Simulation summary

Ca2TaNbO4F2 (space group Pbcm) | DFT (r2SCAN) | ΔHf: -3.31 eV per atom
KNa₈V₃O₃S₉ (space group No. 9) | DFT (PBEsol) | ΔHf: -1.37 eV per atom
Sc-Au-Al compound Sc₂Au₃Al₅ (space group No. 36) | DFT (r2SCAN) | ΔHf: -0.67 eV per atom
BeAsP (space group No. 33) | hybrid DFT (HSE06) | ΔHf: -0.30 eV per atom